HfO₂(001) (monoclinic, fluorinated, bridging F: 7.6 nm⁻²), C atom (bonded to H and 2 O) of intact adsorbed HCOOH, at a coverage of 0.95/nm² / HSE06 ΔSCF on r²SCAN+rVV10 geometries (remark: its lab check passed, but had no case like this; one of several forms of this termination; the surface is metastable, as it has a lower form; less sure, as electrons probably drifted into a level that the hole pulls down) / E_B(C 1s) (adsorbate-free surface E_vac = 0, calibrated to one experimental line): 295.61 eV